Computed values

Crystal & Space group & Case & Functional & Remark & Result \\
\hline
(10$\bar{1}$0)-oriented TaTi$_2$Zn$_6$ surface & No. 191 & 12.6-Å-thick slab & PBEsol+DMFT & - & maximum dynamically screened moment of a d shell in the paramagnetic state 0.636 Bohr magnetons; maximum instantaneous local moment of a d shell 1.826 Bohr magnetons; quasiparticle mass enhancement 1.389 \\
C$_3$Cr$_2$N$_3$Ti$_4$ & No. 156 & - & PBEsol+DMFT & - & maximum dynamically screened moment of a d shell in the paramagnetic state 2.165 Bohr magnetons; maximum instantaneous local moment of a d shell 2.617 Bohr magnetons \\
L12 CrPt$_3$ & - & Re at the Cr position, 1 of 8 replaced & PBEsol+DMFT & - & maximum dynamically screened moment of a d shell in the paramagnetic state 3.712 Bohr magnetons; maximum instantaneous local moment of a d shell 3.913 Bohr magnetons \\
TiTe (titanium monotelluride) & No. 129 & - & PBEsol+DMFT & - & maximum dynamically screened moment of a d shell in the paramagnetic state 0.176 Bohr magnetons; maximum instantaneous local moment of a d shell 1.655 Bohr magnetons; quasiparticle mass enhancement 1.230 \\
AgBiCuO$_4$ & No. 74 & neutral Bi on the Cu site, 28-atom supercell & PBEsol+DMFT & - & maximum dynamically screened moment of a d shell in the paramagnetic state 0.823 Bohr magnetons; maximum instantaneous local moment of a d shell 0.935 Bohr magnetons \\
CrPdPt$_2$ & No. 123 & Co at the Cr position, 1 of 8 replaced & PBEsol+DMFT & - & maximum dynamically screened moment of a d shell in the paramagnetic state 3.729 Bohr magnetons; maximum instantaneous local moment of a d shell 3.928 Bohr magnetons \\
Sc3NiGa3Ge2 & P-62m & - & PBEsol+DMFT & - & maximum dynamically screened moment of a d shell in the paramagnetic state 0.082 Bohr magnetons; maximum instantaneous local moment of a d shell 1.001 Bohr magnetons; quasiparticle mass enhancement 1.063 \\
Mn4BrClI10 & Imm2 & - & PBEsol+DMFT & - & maximum dynamically screened moment of a d shell in the paramagnetic state 4.426 Bohr magnetons; maximum instantaneous local moment of a d shell 4.500 Bohr magnetons \\
(0 1 0)-oriented MoTa$_3$W$_2$ surface & No. 65 & 13.6-Å-thick slab & PBEsol+DMFT & - & maximum dynamically screened moment of a d shell in the paramagnetic state 0.110 Bohr magnetons; maximum instantaneous local moment of a d shell 1.791 Bohr magnetons; quasiparticle mass enhancement 1.026 \\
HfMn & No. 227 & Ta at the Hf position, 1 of 12 replaced & PBEsol+DMFT & doubtful: the result may owe much to the strain of another method's geometry & maximum dynamically screened moment of a d shell in the paramagnetic state 1.603 Bohr magnetons; maximum instantaneous local moment of a d shell 2.596 Bohr magnetons \\
CsCl-type cobalt monosilicide & - & Zn at the Co position, 6.25% Zn substitution & PBEsol+DMFT & - & maximum dynamically screened moment of a d shell in the paramagnetic state 0.273 Bohr magnetons; maximum instantaneous local moment of a d shell 1.320 Bohr magnetons \\
cadmium silicon phosphide chalcopyrite & - & Ti at the Cd position, 1 of 10 replaced & PBEsol+DMFT & - & maximum dynamically screened moment of a d shell in the paramagnetic state 1.835 Bohr magnetons; maximum instantaneous local moment of a d shell 2.125 Bohr magnetons \\
Co3CuAl3 & Cm & - & PBEsol+DMFT & - & maximum dynamically screened moment of a d shell in the paramagnetic state 1.059 Bohr magnetons; maximum instantaneous local moment of a d shell 1.683 Bohr magnetons; quasiparticle mass enhancement 2.339 \\
delafossite CoO$_2$Pd & No. 166 & Pt at the Pd position, 14.3% Pt substitution & PBEsol+DMFT & - & maximum dynamically screened moment of a d shell in the paramagnetic state 0.078 Bohr magnetons; maximum instantaneous local moment of a d shell 1.033 Bohr magnetons \\
(1 0 0)-oriented MoNV surface & No. 129 & 4.3-Å-thick slab & PBEsol+DMFT & - & maximum dynamically screened moment of a d shell in the paramagnetic state 0.438 Bohr magnetons; maximum instantaneous local moment of a d shell 1.856 Bohr magnetons; quasiparticle mass enhancement 1.332 \\
O$_4$V$_2$Zn & No. 141 & Mn at the vanadium position, 1 of 8 replaced & PBEsol+DMFT & - & maximum dynamically screened moment of a d shell in the paramagnetic state 4.681 Bohr magnetons; maximum instantaneous local moment of a d shell 4.716 Bohr magnetons \\